Computed values

1. the product complex of the gas-phase ligand exchange WH3Cl3 + SiH4 → WH4Cl2 + SiH3Cl, singlet: PBE0-D3(BJ)//ωB97X-D3(BJ) (remark: not checked against measurements) enthalpy at 298 K relative to the separated reactants 15.9 kJ/mol
2. monoclinic gallium oxide, S_O–Hᵢ, O site with 3 Ga ligands, mean bond length 1.91 Å, net spin moment 0 μB when the charge is +3 and 1 μB when it is +2: DFT-r2SCAN (remark: one charge is never the lowest (negative U); the pair isn't bound at some charges; one vibration describes it poorly; the host also self-traps holes; such barriers missed their lab check, and real ones can be far lower) classical capture barrier from the configuration-coordinate curves (hole capture at charge +2) 0.54 eV
3. antiferrodistortive strontium titanate, point defect Cu_Ti, total spin moment of 1 μB in the +2 charge state and 0 μB in the +1 charge state: HISS (remark: a lower electronic state was found; depends on the cell's size; may include a distortion of the host itself; such values missed their lab check) vertical emission energy if radiative (electron capture at charge +2) 1.58 eV, vertical photoionization energy (hole release from charge +2) 2.48 eV
4. titanium monosilicide (Pnma), freestanding 1.45 nm thick membrane with (010) surface orientation, made, thickness of 8 atomic planes: DFT-r2SCAN density of states at the Fermi level 0.407 states/(eV atom)
5. HF₂⁻-induced splitting of the Si–N bond of the water-solvated silicon nitride cluster Si(NH₂)₃-NH₂, 4 additional explicit H₂O, etchant at 1 mol L⁻¹, associative reaction path: PBE0-D3(BJ)/SMD//B3LYP-D4 (remark: this method missed its lab check; the change with temperature is unreliable; ωB97M-V's Si-N barriers are far below those from measured etch rates) log10 of the Eyring rate per bond in s⁻¹ (80 °C, 1 mol/L of etchant) 6.6
6. CuAl2 (I4/mcm), Ru on Cu's site, θ phase structure, 96-site supercell: DFT-r2SCAN (remark: not checked against measurements) site preference energy (by which it's more stable than Ru on Al's site, in the Al-rich limit) 1.33 eV
7. ordered Ga₀.₂₅Al₀.₇₅P (P4̄3m), point defect Zr_Ga, ordered alloy, elemental reference states for all atomic chemical potentials: rev-vdW-DF2 with HSE06 band edges (remark: not checked against measurements) formation energy with Fermi level in mid gap 0.46 eV, most stable charge with Fermi level in mid gap 1 e
8. individual N atom on an uncovered InAs(110) substrate: DFT-PBEsol (remark: not checked against measurements; the adatom is metastable, as it's lower once it enters or rearranges the surface) adsorption energy from the free atom (negative if bound) -3.063 eV
9. amorphous-phase In₂O₃, O atom (bonded to 4 In; 3.41 Å from the defect) at an O vacancy with one H 2.5 Å away (charge -1; as H on metal; the missing O was bonded to 3 In; the metals nearest to the vacant site are In at 1.7 Å, In at 2.0 Å, In at 2.5 Å, In at 3.3 Å and In at 4.0 Å): DFT-r2SCAN (remark: such values missed their lab check; a learned potential made the glass; it may ionize in a larger cell; metals trap two of the electrons, and in HSE06 such forms are almost never as stable as charge +1) quadrupole coupling C_Q of ¹⁷O -1.41 MHz, field-gradient asymmetry η 0.81
10. amorphous In-Zn oxide (In:Zn = 5:1), O atom (bonded to 4 In at 2.14 to 2.35 Å), defect-free, quenched sample 7: HSE06 on r²SCAN geometries (remark: such values missed their lab check; a learned potential made the glass) quadrupole coupling C_Q of ¹⁷O 3.67 MHz
11. slab of Si₀.₅Ge₀.₅(100)-(2×1) with each dimer atom capped by a single H and HCl subsequently added at an areal density of 4.9 nm⁻², recoil ejection of H from the surface, H knocked outward at 0° to the surface normal, starting 1.98 Å below the highest atom, 1 H-Ge bond to the substrate, 1.22 nm² supercell at 0 K: PBEsol on r²SCAN geometries (remark: not checked against measurements) frozen-atom removal energy (to take neutral H far away with every atom frozen) 3.25 eV
12. AlH₃(N(CH₃)₃)(a) → AlH₃(a) + N(CH₃)₃(a) over Rh (111) at a F precoverage of 9.9 per nm², periodic surface cell of 1.01 square nanometres: harmonic transition-state theory on r²SCAN+rVV10//rev-vdW-DF2 (remark: the same calculation in rev-vdW-DF2 missed its lab check on clean surfaces' barriers; an adsorbed state may be short-lived; it may split as it lands; the energy of spin polarization is rev-vdW-DF2's; the slab's lower magnetic state isn't used; may be too fast, as any rise to the separated fragments isn't counted) log10 of the forward rate constant in s⁻¹ (200 °C) -12.2, log10 of the forward rate constant in s⁻¹ (300 °C) -7.6, log10 of the forward rate constant in s⁻¹ (400 °C) -4.4
13. 2×1 reconstruction of the clean Ge(001) surface, reaction SiH3CH3(g) → SiH2CH3* + H* (dissociative adsorption; SiH2CH3 goes to the Ge atom and H to the B atom) at the two atoms of one dimer (bare Ge and bare B), 2.56 nm² simulation cell: r²SCAN+rVV10 (remark: this method missed its lab check on barriers; a barrierless path may exist; a higher saddle may lie on the way; a lower path may exist; the saddle covers only a later part of the step; the saddle covers only part of the step; the saddle may be that of another motion) reverse barrier 1.18 eV
14. polar orthorhombic Hf₀.₅Zr₀.₅O₂(001) thin film (space group Pca2_1) with silicon-terminated CoSi₂(001) top and bottom electrodes shorted together, 8 cation planes thick, ordered alloy, fluorite-type CoSi2 strained to fit the film, abrupt single-domain model, polarization counted from cubic fluorite, with 1/2 F added for each outermost cation at its top interface, at the bottom electrode: r²SCAN+rVV10 (remark: this method missed its lab check; the electrode is strained by up to 5.1%; an electrode reconstructed; includes any change in the interface's bonding) change in the electron barrier on polarization switching (pointing away from the electrode minus toward it) -0.03 eV, effective screening length -0.002 Å
15. RhSi (P213), B20 structure, in shear on (001) along [100], other stresses relaxed: DFT-r2SCAN strain energy (at 1.4% shear strain) 0.8 meV/atom, strain energy (at 3.5% shear strain) 5.0 meV/atom, strain energy (at 7% shear strain) 19.8 meV/atom, strain energy (at 10.5% shear strain) 43.5 meV/atom, strain energy (at 14% shear strain) 74.3 meV/atom, strain energy (at 15.8% shear strain) 91.2 meV/atom
16. In-Ga-Zn oxide (amorphous, 4:2:3 metal atomic ratio), In atom (bonded to 6 O; 3.91 Å from the defect) at an O vacancy (charge 0; the missing O was bonded to 1 In, 1 Ga and 1 Zn; nearest metals Ga at 1.7 Å, Zn at 1.9 Å, In at 2.4 Å, Zn at 3.0 Å and Zn at 3.5 Å): HSE06 on r²SCAN geometries (remark: such values missed their lab check, which had only other elements; a learned potential made the glass; the sign means little, as η is near 1) quadrupole coupling C_Q of ¹¹⁵In 118 MHz
17. hafnon (hafnium silicate), B_Si–P_Si, charge -1, spin 1/2, about C1 symmetry, nucleus: B with 4 O at 1.50 to 1.51 Å, part of the defect, 3.79 Å from the atom with the most spin: DFT-HSE06 (remark: this charge is never the stable one) quadrupole coupling eQVzz/h of ¹¹B -0.24 MHz, field-gradient asymmetry η 0.60, net spin on the atom (in its Voronoi cell) 0.000 electrons
18. gas-phase reaction NiCl₂ + CH₃C(O)OH → Ni(CH₃C(O)O)Cl + HCl: transition-state theory with Eckart tunneling on ωB97M-V//ωB97X-D3(BJ) (remark: this method missed its lab check on rates; overstated, as the saddle lies below the reactants) log10 of the rate constant in cm³ molecule⁻¹ s⁻¹ (100 °C, high-pressure limit) -9.7, log10 of the rate constant in cm³ molecule⁻¹ s⁻¹ (200 °C, high-pressure limit) -10.2, log10 of the rate constant in cm³ molecule⁻¹ s⁻¹ (300 °C, high-pressure limit) -10.7, log10 of the rate constant in cm³ molecule⁻¹ s⁻¹ (400 °C, high-pressure limit) -11.0
19. amorphous Ga-Zn oxide (Ga:Zn = 2:1), O atom (bonded to 2 Ga and 1 Zn at 1.81 to 1.92 Å), defect-free, quenched sample 5: DFT-r2SCAN (remark: such values missed their lab check; a learned potential made the glass) quadrupole coupling C_Q of ¹⁷O 5.30 MHz, field-gradient asymmetry η 0.41
20. diamond cubic Si (Fd-3m), Pt on Si's site next to S on Si's site, net spin 0 μB at charge +2 and 1 μB at charge +1: DD-r²SCAN transition level above valence band (+2/+1) 0.26 eV, transition level below conduction band (+2/+1) 0.89 eV
21. the gas-phase abstraction Ga(C2H5)3 + CH3 → Ga(C2H4)(C2H5)2 + CH4: PBE0-D3(BJ)//ωB97X-D3(BJ) (remark: the same calculation in ωB97M-V missed its lab check on activation energies) activation enthalpy at 298 K (from separated reactants, doublet path) 30.1 kJ/mol
22. In-Ga-Zn oxide (amorphous, 2:1:3 metal atomic ratio), O atom (of a hydroxyl; neighbours In at 2.20 Å (which has 5 O), Zn at 2.26 Å (5 O), In at 2.40 Å (6 O); H at 1.005 Å; 1.0 Å from the defect) at interstitial H (charge +1; as a hydroxyl; nearest metals In at 2.5 Å, In at 2.6 Å, Ga at 2.6 Å, Zn at 2.7 Å and In at 2.7 Å): DFT-r2SCAN (remark: such values missed their lab check; a learned potential made the glass; the sign means little, as η is near 1) quadrupole coupling C_Q of ¹⁷O -3.50 MHz, field-gradient asymmetry η 0.83
23. m-hafnium oxide, Lu_Hf–Vac_O, ground-state structure at each charge state q: DFT-r2SCAN (remark: not checked against measurements) relaxation volume (charge -1, Fermi level at the valence band top) 3.8 Å³, relaxation volume (charge -1, Fermi level at the conduction band bottom) 2.9 Å³, slope of the formation energy with tensile biaxial strain in the (001) plane (charge -1, Fermi level at the valence band top) -104 meV/%, slope of the formation energy with tensile strain under uniaxial stress along [100] (charge -1, Fermi level at the valence band top) -63 meV/%
24. wurtzite GaN (P63mc), Mn on Ga's site next to a vacancy of N, charge +2, spin 3/2, about Cs symmetry, nucleus: Mn with 3 N at 1.90 to 1.91 Å, part of the defect and with the most spin: PBEsol on HSE06 geometries (remark: may be spin-contaminated) net spin on the atom (in its Voronoi cell) 3.293 electrons
25. ordered Hf₀.₅Zr₀.₅O₂ (Pc), W_Hf–Vac_O, polar orthorhombic phase, Hf and Zr in alternate (001) planes, charge +3, spin 1/2, on the O site with 2 Hf and 2 Zr at a mean 2.19 Å, about C1 symmetry, nucleus: Zr with 7 O at 2.03 to 2.32 Å, 3.4 Å from the atom with the most spin: PBEsol on HSE06 geometries (remark: not checked against measurements; the sign means little, as η is near 1) quadrupole coupling eQVzz/h of ⁹¹Zr 28.2 MHz
26. amorphous InGaZnO4, reaction Zn-O + HBr → Zn-Br + H-O of one molecule with one Zn-O bond, at one 2.05 Å bond picked for a low transition state, with the attacked Zn bonded to 4 O, and the leaving O to 2 Ga and 2 Zn at angles of 99°, 113° and 126° to the bond: PBE0-D3(BJ) on r²SCAN+rVV10 geometries (remark: the same calculation in r2SCAN+rVV10 missed its lab check on reaction energies; a learned potential made the glass; other bonds change too; the search is unsure in glasses with a metal; the molecule falls apart with no barrier) reaction energy (from the free gas and the empty glass, negative if favourable) -0.24 eV
27. ordered In₀.₁₂₅Al₀.₈₇₅N (Cm), point defect Pt_Al, ordered compound, not a random alloy, Wyckoff site 2a, 4 × N at d_avg = 1.91 Å: G₀W₀@r²SCAN + r²SCAN relaxation energies (remark: spin-orbit coupling matters here, and is left out; less sure for a partly filled d or f shell; an unsure finite-size correction; the host's gap may be too narrow; not converged with the cell's size; not checked against measurements) transition level above valence band (-2/-3) 4.29 eV
28. NiO(100) at zero adsorbate coverage, reaction NiCl2(NH3)* + NH3(g) → NiCl2(NH3)2* at a top Ni atom (originally bonded to 5 O), in-plane supercell area: 1.38 nm2: ωB97M-V//r²SCAN+rVV10 (remark: not checked against measurements) reaction energy of the ligand's uptake -0.74 eV
29. sinoite (disilicon dinitride oxide), N_O–O_N, ground-state structure at each charge state q: DFT-HSE06 (remark: the supercell may bias an open shell's anisotropy; not checked against measurements) lowest principal value of the elastic dipole (positive if it expands the crystal) (charge +1, Fermi level at the valence band top) -4.0 eV, middle principal value of the elastic dipole (positive if it expands the crystal) (charge +1, Fermi level at the valence band top) -1.8 eV, highest principal value of the elastic dipole (positive if it expands the crystal) (charge +1, Fermi level at the valence band top) 1.8 eV
30. gaseous Sc(vinyl)3, name: trivinylscandium: ωB97M-V//ωB97X-D3(BJ) Sc 3d share of the extra electron's orbital in the rearranged anion 55 %, Sc 4s share of the extra electron's orbital in the rearranged anion 26 %, share of the extra electron's orbital in the rearranged anion that lies outside the free atoms' occupied shells 16 %, root-mean-square radius of the extra electron's orbital in the rearranged anion 2.0 Å
31. SiHCl₃* → SiCl₃* + H* on the Si-terminated CoSi₂(111) surface with 3.4 acac/nm² preadsorbed, 1.49 nm² cell, acac: acetylacetonate: r²SCAN+rVV10//rev-vdW-DF2 (remark: the same calculation in rev-vdW-DF2 missed its lab check on clean surfaces' barriers; the layer has a lower arrangement that the search missed; counts from the reactant's rearranged layer; the barrier may be too low, as DFT didn't follow the whole path; a lower path may have been missed) energy of the transition state relative to the gas-phase reactant 2.00 eV
32. copper(I) iodide (F4̄3m), under (111)[11̄0] shear, all other stress components relaxed: DFT-r2SCAN true shear stress (at 1.4% shear strain) 0.17 GPa, true shear stress (at 3.5% shear strain) 0.40 GPa, true shear stress (at 7% shear strain) 0.79 GPa, true shear stress (at 10.5% shear strain) 1.16 GPa, true shear stress (at 14% shear strain) 1.50 GPa, true shear stress (at 17.5% shear strain) 1.80 GPa